When Mg3NiO4 (space group R-3m) (start: r²SCAN+U) is calculated with DFT (r2SCAN+U), the r²SCAN+U bandgap before the G₀W₀ correction is 4.12 eV.